DFT results

We ran PBEsol on La2HgPbSi2 in Imm2 and found that its a-axis lattice constant is 4.377 Å, its lattice parameter b is 4.567 Å, its cell length c is 15.14 Å, its density is 8.139 g/cm3, its mean NN distance is 2.791 Å and its minimum interatomic distance is 2.474 Å.
When Te-site As (As_Te) (site 3 of 7) in Mo4SeTe7 in P3m1 (1 out of 21) is calculated with LDA (remark: doubtful: it includes the strain energy of another functional's geometry), the ΔE_sub is 0.56 eV.
We ran rev-vdW-DF2 on the (001) surface of scheelite-type PbWO4 in I41/a (9.0 Å film) (remark: doubtful: it includes the strain energy of another functional's geometry) and found that its specific surface energy is 0.46 J/m^2.
When ZrN (Fm-3m) is measured, the work function is 3.9 eV. When the (10-10) surface of ZrN (zirconium mononitride) in P6_3/mmc (d_slab = 11.0 Å) is calculated with PBEsol, the workfunction is 4.01 eV.
We ran MACE-MPA-0 (machine-learned potential) on TiTaNbC3 in Imm2 and found that its V/N is 10.9 A^3/atom.
When neutral interstitial Ti (Ti_i) in TiSb2 (titanium diantimonide) in I4/mcm (periodic cell with 24 atoms) is calculated with r²SCAN, the DOS near E_F (about ±0.4 eV) is 0.526 states/eV per atom.
Measurements on KCl (Fm-3m) find an electron affinity of 0.4 eV. We ran PBE+D3(BJ)-ATM on the (1 1 0) surface of KCl (potassium chloride) (d_slab = 15.8 Å) and found that its conduction band minimum below the vacuum level is 1.40 eV.
When a slab cut parallel to the (010) plane of TaWSi4 (thickness ≈ 8 Å, indexed as {001} in the underlying tetragonal cell, Al substituted for the outermost Si) is calculated with PBE (remark: doubtful), the DOS near E_F (about ±0.2 eV) is 0.513 states/eV per atom.
When a sheet of BiSb3Se4Te2 in Pm (1 layer) is calculated with PET-OMAD-S+D3(BJ) (machine-learned potential), the energy of cleavage is 0.71 J/m^2.
We ran PBE on a (11-20)-oriented CdScInO4 surface in R3m (d_slab = 7.0 Å) and found that its mean NN distance is 2.083 Å, its distance between the top and bottom atomic planes of the slab is 5.770 Å and its minimum interatomic distance is 1.923 Å.
When a (11-20)-oriented MgScAlO4 surface in R3m (d_slab = 6.5 Å) is calculated with revPBE, the conduction band minimum below the vacuum level is 1.70 eV.
We ran rev-vdW-DF2 on neutral Sb on the Te site (Sb_Te) (site 4 of 5) in AlSb2BiTe5 in P3m1 (36-atom cell, μ_i = μ_i(pure element)) and found that its E_form is 0.22 eV.